cubic Cu (Fm-3m, cubic), decohesion at a (100) layer of palladium atoms substituting for copper, Pd areal density 3.92 nm⁻², i.e. 1 per 4 in-plane primitive cells, uncharged cell, interlayer spacing 1.79 Å at the cut by r2SCAN+rVV10 on r2SCAN geometries (remark: the same calculation in r2SCAN missed its lab check) → change in relaxed work of separation per Pd atom (bulk-to-surface segregation energy, negative if embrittling) -0.09 eV, relaxed (W_sep − W_sep,pure)/W_sep,pure -1.4 %